Relaxed structures from a DFT study of C2H4 adsorbed on bare θ-TaN(0001), ending in Ta

They can include metastable forms and reference structures, such as a clean host or a free molecule. Learned potentials proposed many of the starting structures, and made any amorphous part.

A slab (C2H4N36Ta48), relaxed in r2SCAN+rVV10 with the first 36 atoms held:
90
Lattice="10.1499 0 0 -5.0749 8.79 0 0 0 30" pbc="T T F"
Ta 0 0 5
Ta 5.075 0 5
Ta 2.537 1.465 5
Ta 7.612 1.465 5
Ta 0 2.93 5
Ta 5.075 2.93 5
Ta -2.537 4.395 5
Ta 2.537 4.395 5
Ta 0 5.86 5
Ta 5.075 5.86 5
Ta -2.537 7.325 5
Ta 2.537 7.325 5
N 3.383 0 6.44
N 8.458 0 6.44
N 0.846 1.465 6.44
N 5.921 1.465 6.44
N -1.692 2.93 6.44
N 3.383 2.93 6.44
N 0.846 4.395 6.44
N 5.921 4.395 6.44
N -1.692 5.86 6.44
N 3.383 5.86 6.44
N -4.229 7.325 6.44
N 0.846 7.325 6.44
Ta 0 0 7.88
Ta 5.075 0 7.88
Ta 2.537 1.465 7.88
Ta 7.612 1.465 7.88
Ta 0 2.93 7.88
Ta 5.075 2.93 7.88
Ta -2.537 4.395 7.88
Ta 2.537 4.395 7.88
Ta 0 5.86 7.88
Ta 5.075 5.86 7.88
Ta -2.537 7.325 7.88
Ta 2.537 7.325 7.88
N 8.456 0 9.323
N 0.846 1.465 9.323
N 5.918 1.464 9.325
N 3.384 2.929 9.325
N 8.457 2.93 9.322
N 0.846 4.395 9.324
N 5.92 4.393 9.325
N -1.692 5.859 9.325
N 3.383 5.859 9.322
N -4.229 7.324 9.322
N 0.844 7.323 9.325
N -1.692 8.788 9.324
Ta -0.001 0.001 10.766
Ta 2.537 1.463 10.768
Ta 7.609 1.465 10.766
Ta 0.001 2.931 10.766
Ta 5.076 2.93 10.775
Ta -2.537 4.394 10.767
Ta 2.542 4.393 10.768
Ta -0.002 5.859 10.774
Ta 5.075 5.861 10.764
Ta -2.539 7.325 10.77
Ta 2.537 7.326 10.767
Ta -0.003 8.787 10.771
N 3.382 0 12.187
N 8.453 0.001 12.18
N 0.844 1.466 12.181
N 5.913 1.46 12.186
N -1.681 2.913 12.172
N 3.382 2.924 12.19
N 0.853 4.394 12.182
N 5.916 4.398 12.197
N -1.698 5.864 12.199
N 3.379 5.859 12.179
N 0.849 7.32 12.188
N 5.914 7.331 12.172
Ta 2.538 1.458 13.648
Ta 7.621 1.459 13.641
Ta -0.003 2.921 13.642
Ta 2.525 4.39 13.647
Ta 7.612 4.387 13.622
Ta 5.043 5.891 13.63
Ta 2.537 7.322 13.647
Ta 5.073 8.786 13.648
Ta 5.075 0.011 13.653
Ta 5.068 2.898 13.663
Ta 0.049 5.852 13.657
Ta -2.552 7.346 13.652
C 6.307 4.91 15.417
C -2.518 5.694 15.453
H 5.488 5.664 15.652
H -2.769 6.771 15.694
H 6.173 4.135 16.175
H -1.794 5.396 16.215

A slab (C2H4N36Ta48), relaxed in r2SCAN+rVV10 with the first 36 atoms held:
90
Lattice="10.1499 0 0 -5.0749 8.79 0 0 0 30" pbc="T T F"
Ta 0 0 5
Ta 5.075 0 5
Ta 2.537 1.465 5
Ta 7.612 1.465 5
Ta 0 2.93 5
Ta 5.075 2.93 5
Ta -2.537 4.395 5
Ta 2.537 4.395 5
Ta 0 5.86 5
Ta 5.075 5.86 5
Ta -2.537 7.325 5
Ta 2.537 7.325 5
N 3.383 0 6.44
N 8.458 0 6.44
N 0.846 1.465 6.44
N 5.921 1.465 6.44
N -1.692 2.93 6.44
N 3.383 2.93 6.44
N 0.846 4.395 6.44
N 5.921 4.395 6.44
N -1.692 5.86 6.44
N 3.383 5.86 6.44
N -4.229 7.325 6.44
N 0.846 7.325 6.44
Ta 0 0 7.88
Ta 5.075 0 7.88
Ta 2.537 1.465 7.88
Ta 7.612 1.465 7.88
Ta 0 2.93 7.88
Ta 5.075 2.93 7.88
Ta -2.537 4.395 7.88
Ta 2.537 4.395 7.88
Ta 0 5.86 7.88
Ta 5.075 5.86 7.88
Ta -2.537 7.325 7.88
Ta 2.537 7.325 7.88
N 3.382 0 9.325
N 8.458 -0.001 9.322
N 0.846 1.464 9.325
N 5.921 1.464 9.323
N -1.692 2.93 9.325
N 3.384 2.928 9.324
N 0.845 4.393 9.321
N 5.922 4.394 9.325
N -1.694 5.859 9.325
N 3.383 5.858 9.323
N -4.23 7.325 9.323
N 0.844 7.324 9.323
Ta 10.149 0 10.768
Ta 2.536 1.466 10.774
Ta 7.613 1.464 10.767
Ta 0 2.931 10.767
Ta 5.079 2.93 10.769
Ta -2.536 4.394 10.774
Ta 2.538 4.393 10.765
Ta -0.003 5.86 10.765
Ta 5.073 5.86 10.768
Ta -2.54 7.329 10.77
Ta 2.536 7.323 10.766
Ta 0 8.789 10.768
N 3.387 0.002 12.189
N 0.842 1.459 12.199
N 5.917 1.463 12.184
N 3.39 2.926 12.184
N 8.455 2.924 12.198
N 0.854 4.41 12.173
N 5.92 4.399 12.189
N -1.699 5.864 12.184
N 3.383 5.855 12.18
N 0.841 7.322 12.179
N 5.921 7.321 12.185
N 3.377 8.78 12.173
Ta 7.589 1.436 13.641
Ta 0.002 2.935 13.622
Ta 2.537 4.403 13.64
Ta 0.007 5.864 13.64
Ta 5.072 5.86 13.648
Ta 2.537 7.325 13.647
Ta 0.001 8.788 13.648
Ta 5.06 8.758 13.644
Ta 2.578 1.472 13.659
Ta 5.062 2.929 13.651
Ta -2.551 4.432 13.659
Ta -2.533 7.313 13.651
C 0.099 1.587 15.437
C -1.233 2.361 15.433
H -0.153 0.505 15.675
H 8.101 1.607 15.671
H 0.826 1.871 16.202
H -1.351 3.135 16.195

A slab (C2H4N36Ta48), relaxed in r2SCAN+rVV10 with the first 36 atoms held:
90
Lattice="10.1499 0 0 -5.0749 8.79 0 0 0 30" pbc="T T F"
Ta 0 0 5
Ta 5.075 0 5
Ta 2.537 1.465 5
Ta 7.612 1.465 5
Ta 0 2.93 5
Ta 5.075 2.93 5
Ta -2.537 4.395 5
Ta 2.537 4.395 5
Ta 0 5.86 5
Ta 5.075 5.86 5
Ta -2.537 7.325 5
Ta 2.537 7.325 5
N 3.383 0 6.44
N 8.458 0 6.44
N 0.846 1.465 6.44
N 5.921 1.465 6.44
N -1.692 2.93 6.44
N 3.383 2.93 6.44
N 0.846 4.395 6.44
N 5.921 4.395 6.44
N -1.692 5.86 6.44
N 3.383 5.86 6.44
N -4.229 7.325 6.44
N 0.846 7.325 6.44
Ta 0 0 7.88
Ta 5.075 0 7.88
Ta 2.537 1.465 7.88
Ta 7.612 1.465 7.88
Ta 0 2.93 7.88
Ta 5.075 2.93 7.88
Ta -2.537 4.395 7.88
Ta 2.537 4.395 7.88
Ta 0 5.86 7.88
Ta 5.075 5.86 7.88
Ta -2.537 7.325 7.88
Ta 2.537 7.325 7.88
N 8.456 0.001 9.322
N 0.846 1.464 9.323
N 5.918 1.464 9.323
N -1.692 2.931 9.322
N 3.383 2.927 9.324
N 0.848 4.394 9.322
N 5.919 4.394 9.326
N -1.693 5.86 9.324
N 3.384 5.86 9.322
N -4.229 7.324 9.325
N 0.846 7.325 9.323
N -1.694 8.786 9.325
Ta 10.147 0.001 10.766
Ta 2.538 1.46 10.77
Ta 7.607 1.47 10.767
Ta 0.003 2.932 10.766
Ta 5.074 2.929 10.773
Ta -2.537 4.395 10.767
Ta 2.542 4.393 10.766
Ta 0.002 5.859 10.765
Ta 5.073 5.859 10.77
Ta -2.539 7.322 10.777
Ta 2.536 7.327 10.767
Ta -0.003 8.788 10.769
N 8.445 0.008 12.174
N 0.844 1.465 12.177
N 5.915 1.458 12.188
N -1.684 2.933 12.183
N 3.381 2.92 12.185
N 0.859 4.391 12.182
N 5.916 4.39 12.199
N -1.683 5.856 12.177
N 3.379 5.868 12.184
N 0.846 7.319 12.179
N 5.917 7.329 12.183
N -1.696 8.781 12.196
Ta -0.024 0.047 13.638
Ta 7.609 1.448 13.635
Ta 2.539 1.455 13.649
Ta 0.014 2.932 13.643
Ta -2.5 4.384 13.642
Ta 2.543 4.387 13.636
Ta 0.024 5.859 13.639
Ta 2.54 7.332 13.646
Ta -0.022 8.776 13.643
Ta 5.066 2.917 13.661
Ta 5.064 5.895 13.658
Ta -2.55 7.281 13.678
C 6.216 4.273 15.332
C 6.42 5.802 15.433
H 7.242 3.763 15.544
H 5.395 6.248 15.679
H 5.577 3.819 16.096
H -3.104 6.153 16.252

A slab (C2H4N36Ta48), relaxed in r2SCAN+rVV10 with the first 36 atoms held:
90
Lattice="10.1499 0 0 -5.0749 8.79 0 0 0 30" pbc="T T F"
Ta 0 0 5
Ta 5.075 0 5
Ta 2.537 1.465 5
Ta 7.612 1.465 5
Ta 0 2.93 5
Ta 5.075 2.93 5
Ta -2.537 4.395 5
Ta 2.537 4.395 5
Ta 0 5.86 5
Ta 5.075 5.86 5
Ta -2.537 7.325 5
Ta 2.537 7.325 5
N 3.383 0 6.44
N 8.458 0 6.44
N 0.846 1.465 6.44
N 5.921 1.465 6.44
N -1.692 2.93 6.44
N 3.383 2.93 6.44
N 0.846 4.395 6.44
N 5.921 4.395 6.44
N -1.692 5.86 6.44
N 3.383 5.86 6.44
N -4.229 7.325 6.44
N 0.846 7.325 6.44
Ta 0 0 7.88
Ta 5.075 0 7.88
Ta 2.537 1.465 7.88
Ta 7.612 1.465 7.88
Ta 0 2.93 7.88
Ta 5.075 2.93 7.88
Ta -2.537 4.395 7.88
Ta 2.537 4.395 7.88
Ta 0 5.86 7.88
Ta 5.075 5.86 7.88
Ta -2.537 7.325 7.88
Ta 2.537 7.325 7.88
N 8.456 0 9.323
N 0.846 1.465 9.323
N 5.918 1.464 9.325
N 3.384 2.929 9.325
N 8.457 2.93 9.322
N 0.846 4.396 9.324
N 5.92 4.393 9.325
N -1.691 5.859 9.325
N 3.384 5.859 9.322
N -4.229 7.324 9.322
N 0.844 7.323 9.325
N -1.692 8.788 9.323
Ta -0.001 0.001 10.766
Ta 2.537 1.464 10.768
Ta 7.61 1.465 10.766
Ta 0.002 2.932 10.766
Ta 5.076 2.93 10.775
Ta -2.537 4.395 10.767
Ta 2.542 4.394 10.768
Ta -0.002 5.859 10.774
Ta 5.075 5.861 10.765
Ta -2.538 7.325 10.769
Ta 2.538 7.326 10.767
Ta -0.002 8.787 10.77
N 3.383 0.001 12.186
N 8.453 0.001 12.18
N 0.844 1.467 12.181
N 5.914 1.46 12.186
N -1.681 2.913 12.172
N 3.382 2.924 12.189
N 0.854 4.395 12.182
N 5.917 4.398 12.197
N -1.698 5.865 12.199
N 3.379 5.859 12.18
N 0.85 7.32 12.188
N 5.915 7.332 12.172
Ta 2.538 1.459 13.648
Ta 7.622 1.459 13.641
Ta -0.002 2.922 13.642
Ta 2.526 4.391 13.647
Ta 7.612 4.388 13.622
Ta 5.045 5.89 13.633
Ta -2.552 7.349 13.649
Ta 2.538 7.322 13.647
Ta 5.073 8.787 13.648
Ta 5.076 0.011 13.653
Ta 5.067 2.897 13.662
Ta 0.048 5.852 13.658
C 6.328 4.925 15.424
C -2.495 5.705 15.449
H 5.509 5.678 15.658
H -2.746 6.784 15.688
H 6.199 4.15 16.184
H -1.768 5.411 16.209

A slab (C2H4N36Ta48), relaxed in rev-vdW-DF2 with the first 36 atoms held:
90
Lattice="10.1844 0 0 -5.0922 8.8199 0 0 0 30.102" pbc="T T F"
Ta 0 0 5.017
Ta 5.092 0 5.017
Ta 2.546 1.47 5.017
Ta 7.638 1.47 5.017
Ta 0 2.94 5.017
Ta 5.092 2.94 5.017
Ta -2.546 4.41 5.017
Ta 2.546 4.41 5.017
Ta 0 5.88 5.017
Ta 5.092 5.88 5.017
Ta -2.546 7.35 5.017
Ta 2.546 7.35 5.017
N 3.394 0 6.462
N 8.487 0 6.462
N 0.849 1.47 6.462
N 5.941 1.47 6.462
N -1.698 2.94 6.462
N 3.395 2.94 6.462
N 0.849 4.41 6.462
N 5.941 4.41 6.462
N -1.698 5.88 6.462
N 3.394 5.88 6.462
N -4.243 7.35 6.462
N 0.849 7.35 6.462
Ta 0 0 7.907
Ta 5.092 0 7.907
Ta 2.546 1.47 7.907
Ta 7.638 1.47 7.907
Ta 0 2.94 7.907
Ta 5.092 2.94 7.907
Ta -2.546 4.41 7.907
Ta 2.546 4.41 7.907
Ta 0 5.88 7.907
Ta 5.092 5.88 7.907
Ta -2.546 7.35 7.907
Ta 2.546 7.35 7.907
N 8.486 0 9.355
N 0.849 1.47 9.355
N 5.939 1.469 9.357
N -1.698 2.94 9.354
N 3.396 2.939 9.357
N 0.849 4.411 9.356
N 5.941 4.408 9.356
N -1.697 5.88 9.357
N 3.395 5.879 9.354
N -4.243 7.35 9.353
N 0.847 7.349 9.357
N -1.698 8.818 9.355
Ta -0.001 0.001 10.803
Ta 2.545 1.468 10.805
Ta 7.635 1.471 10.803
Ta 0.001 2.942 10.803
Ta 5.094 2.94 10.811
Ta -2.546 4.41 10.803
Ta 2.55 4.409 10.804
Ta -0.002 5.879 10.81
Ta 5.093 5.881 10.8
Ta -2.547 7.35 10.805
Ta 2.546 7.351 10.803
Ta -0.002 8.817 10.807
N 3.394 0 12.228
N 8.482 0.001 12.223
N 0.847 1.472 12.224
N 5.935 1.465 12.227
N -1.688 2.925 12.217
N 3.393 2.934 12.231
N 0.856 4.41 12.224
N 5.937 4.415 12.238
N -1.704 5.885 12.24
N 3.391 5.879 12.222
N 0.853 7.345 12.229
N 5.935 7.355 12.217
Ta 5.096 0.008 13.695
Ta 2.545 1.464 13.691
Ta 7.647 1.466 13.684
Ta -0.002 2.933 13.684
Ta 5.084 2.908 13.704
Ta 2.535 4.404 13.69
Ta 7.637 4.405 13.67
Ta 0.045 5.874 13.7
Ta 5.062 5.907 13.675
Ta 2.548 7.347 13.69
Ta -2.556 7.372 13.692
Ta 5.091 8.815 13.691
C 6.344 4.95 15.483
C -2.519 5.728 15.51
H 5.511 5.706 15.708
H -2.765 6.82 15.737
H 6.206 4.167 16.244
H -1.783 5.437 16.273

A slab (C2H4N36Ta48), relaxed in vdW-DF2 with the first 36 atoms held:
90
Lattice="10.427 0 0 -5.2135 9.03 0 0 0 30.819" pbc="T T F"
Ta 0 0 5.137
Ta 5.214 0 5.137
Ta 2.606 1.505 5.137
Ta 7.82 1.505 5.137
Ta 0 3.01 5.137
Ta 5.214 3.01 5.137
Ta -2.606 4.515 5.137
Ta 2.606 4.515 5.137
Ta 0 6.02 5.137
Ta 5.213 6.02 5.137
Ta -2.606 7.525 5.137
Ta 2.606 7.525 5.137
N 3.475 0 6.616
N 8.689 0 6.616
N 0.869 1.505 6.616
N 6.083 1.505 6.616
N -1.738 3.01 6.616
N 3.475 3.01 6.616
N 0.869 4.515 6.616
N 6.083 4.515 6.616
N -1.738 6.02 6.616
N 3.475 6.02 6.616
N -4.345 7.525 6.616
N 0.869 7.525 6.616
Ta 0 0 8.095
Ta 5.214 0 8.095
Ta 2.606 1.505 8.095
Ta 7.82 1.505 8.095
Ta 0 3.01 8.095
Ta 5.214 3.01 8.095
Ta -2.606 4.515 8.095
Ta 2.606 4.515 8.095
Ta 0 6.02 8.095
Ta 5.213 6.02 8.095
Ta -2.606 7.525 8.095
Ta 2.606 7.525 8.095
N 8.687 0.001 9.577
N 0.868 1.506 9.577
N 6.08 1.504 9.578
N -1.74 3.011 9.577
N 3.476 3.009 9.578
N 0.869 4.515 9.578
N 6.083 4.514 9.58
N -1.738 6.019 9.58
N 3.477 6.019 9.576
N -4.344 7.524 9.576
N 0.868 7.523 9.578
N -1.739 9.028 9.577
Ta -0.001 0.001 11.061
Ta 2.604 1.503 11.061
Ta 7.817 1.507 11.062
Ta 0 3.013 11.062
Ta 5.215 3.01 11.068
Ta -2.607 4.515 11.068
Ta 2.612 4.514 11.062
Ta -0.002 6.019 11.067
Ta 5.216 6.02 11.062
Ta -2.609 7.523 11.064
Ta 2.608 7.527 11.06
Ta -0.003 9.025 11.063
N 8.685 0.002 12.504
N 0.866 1.508 12.505
N 6.072 1.498 12.505
N -1.733 3 12.507
N 3.474 3 12.509
N 0.878 4.518 12.504
N 6.082 4.522 12.527
N -1.748 6.023 12.528
N 3.479 6.019 12.506
N 0.876 7.519 12.509
N 6.076 7.53 12.502
N -1.743 9.025 12.509
Ta 5.221 0.006 14.025
Ta 2.602 1.494 14.02
Ta 7.828 1.506 14.017
Ta -0.007 3.005 14.017
Ta 5.188 2.952 14.026
Ta 2.594 4.506 14.022
Ta 7.813 4.524 14.027
Ta 0.065 6.012 14.025
Ta 5.177 6.045 14.019
Ta 2.614 7.521 14.02
Ta -2.613 7.561 14.025
Ta 5.212 9.024 14.02
C 6.548 5.132 15.918
C -2.564 5.893 15.926
H 5.707 5.85 16.119
H -2.764 6.977 16.135
H 6.426 4.327 16.642
H -1.809 5.585 16.649

A slab (C2H4N36Ta48), relaxed in RPBE with the first 36 atoms held:
90
Lattice="10.2676 0 0 -5.1338 8.892 0 0 0 30.348" pbc="T T F"
Ta 0 0 5.058
Ta 5.134 0 5.058
Ta 2.566 1.482 5.058
Ta 7.7 1.482 5.058
Ta 0 2.964 5.058
Ta 5.134 2.964 5.058
Ta -2.566 4.446 5.058
Ta 2.566 4.446 5.058
Ta 0 5.928 5.058
Ta 5.134 5.928 5.058
Ta -2.566 7.41 5.058
Ta 2.566 7.41 5.058
N 3.422 0 6.515
N 8.556 0 6.515
N 0.856 1.482 6.515
N 5.99 1.482 6.515
N -1.712 2.964 6.515
N 3.422 2.964 6.515
N 0.856 4.446 6.515
N 5.99 4.446 6.515
N -1.712 5.928 6.515
N 3.422 5.928 6.515
N -4.278 7.41 6.515
N 0.856 7.41 6.515
Ta 0 0 7.971
Ta 5.134 0 7.971
Ta 2.566 1.482 7.971
Ta 7.7 1.482 7.971
Ta 0 2.964 7.971
Ta 5.134 2.964 7.971
Ta -2.566 4.446 7.971
Ta 2.566 4.446 7.971
Ta 0 5.928 7.971
Ta 5.134 5.928 7.971
Ta -2.566 7.41 7.971
Ta 2.566 7.41 7.971
N 8.555 0 9.431
N 0.855 1.482 9.431
N 5.987 1.481 9.432
N 3.423 2.963 9.432
N 8.555 2.965 9.43
N 0.856 4.446 9.432
N 5.99 4.444 9.433
N -1.712 5.926 9.434
N 3.423 5.927 9.43
N -4.278 7.409 9.43
N 0.854 7.408 9.432
N -1.712 8.89 9.431
Ta -0.001 0 10.891
Ta 2.565 1.48 10.892
Ta 7.698 1.483 10.892
Ta 0 2.966 10.891
Ta 5.135 2.964 10.898
Ta -2.567 4.446 10.896
Ta 2.571 4.444 10.892
Ta -0.002 5.927 10.897
Ta 5.134 5.928 10.89
Ta -2.568 7.409 10.893
Ta 2.568 7.411 10.891
Ta -0.002 8.888 10.893
N 3.421 -0.001 12.323
N 8.552 0.001 12.32
N 0.853 1.484 12.321
N 5.981 1.476 12.323
N -1.703 2.95 12.318
N 3.42 2.956 12.326
N 0.863 4.447 12.32
N 5.986 4.451 12.339
N -1.719 5.932 12.34
N 3.419 5.926 12.32
N 0.861 7.405 12.325
N 5.983 7.415 12.316
Ta 5.138 0.007 13.803
Ta 2.565 1.473 13.8
Ta 7.708 1.48 13.795
Ta 5.117 2.92 13.809
Ta -0.005 2.959 13.795
Ta 2.556 4.44 13.799
Ta 7.695 4.451 13.796
Ta 0.053 5.921 13.807
Ta 5.105 5.951 13.791
Ta -2.576 7.434 13.801
Ta 2.572 7.406 13.799
Ta 5.132 8.888 13.8
C 6.419 5.03 15.64
C -2.528 5.802 15.656
H 5.584 5.78 15.852
H -2.766 6.895 15.873
H 6.282 4.242 16.391
H -1.781 5.512 16.406
